Calculated properties

Q: What does DFT-PBEsol give for ordered Sc0.5In0.5N (space group R-3m, #166) (+3% axial strain in the [0001] direction)?
A: The effective mass of electrons is 0.61 m_e.

Q: What does DFT (r2SCAN) give for Ba2PbHf3O9 (space group P4/mmm, #123) (remark: doubtful: it includes the strain energy of another functional's geometry)?
A: The E_f is -3.45 eV atom⁻¹.

Q: What does DFT-PBEsol give for La4Mn3FeSi4 (space group I-42m, #121)?
A: The cell volume per atom is 19.6 Å³/atom.

Task: estimate the DFT-PBEsol result for LaBiIn2O6 (space group R32, #155).
Answer: frequency of the lowest Γ-point optical mode (negative values denote imaginary frequencies) -140.0 cm^-1

Task: estimate the DFT-PBEsol result for Co3NiSn2 (space group Amm2, #38).
Answer: cell volume per atom 13.3 Å³/atom

Task: estimate the DFT (r2SCAN) result for TaNbCo4 (space group R-3m).
Answer: magnetic moment 1.03 μB/atom

Task: estimate the DFT (LDA) result for ScMn2AlC (space group P4/mmm, #123) (ferromagnetic (001) sheets with alternating magnetization) (remark: doubtful: it includes the strain energy of another functional's geometry).
Answer: energy relative to the FM-initialized state -15.66 meV per Mn atom

Q: What does DFT-PBE give for ordered Al0.5In1.5O3 (space group R3, #146) ((0001) biaxial strain, ε = +1.6%)?
A: The cell volume per atom is 12.1 Å³/atom.

Task: estimate the DFT-PBEsol result for HfTi3Si4 (space group Pmmm).
Answer: unit cell dimension a 3.661 Å, b 4.271 Å, c 7.608 Å, density ρ 6.065 g/cm^3 and mean distance to the closest neighbouring atom 2.620 Å

Task: estimate the PBE+D3(BJ) result for hafnium ditelluride (space group P-3m1, #164) (+1.2% axial strain in the [0001] direction).
Answer: average transverse strain -0.158 %

Q: What does PET-OMAD-S (machine-learned potential) give for C3Si5 (space group Pm)?
A: The cell volume per atom is 12.4 Å³/atom.

Task: estimate the DFT-PBEsol result for CdPbSeTe (space group R3m, #160).
Answer: cell volume per atom 35.2 Å³/atom